| compound | space group | functional | mean atomic volume [Å3/atom] |
|---|---|---|---|
| BaFe(SO4)2 | C2/m | r2SCAN+U | 14.2 |